DFT results

| crystal | symmetry | method | remark | total energy with respect to the R3-ordered phase [meV atom⁻¹] |
|---|---|---|---|---|
| GaAl3O6 | R32, no. 155 | rSCAN | doubtful: it includes the strain energy of another functional's geometry | 7.782 |